Simulation summary

crystal	symmetry	method	formation energy [eV per atom]
Mn-Au compound MnAu8	I4/mmm, #139	r²SCAN+rVV10	-0.1
cesium sodium titanium oxide (CsNaTiO3)	Cmcm, #63	HSE06	-2.5
TiNb2O6	P321	r²SCAN	-2.9
AgC5Cs2N5S5Zn	Pmn21, #31	r²SCAN+rVV10	-0.2